Computed values

ZnSnSbP (space group Cc) | the RPA on a reaction (on r2SCAN's orbitals) | RPA reaction energy for release of solid Zn 0.16 eV per Zn atom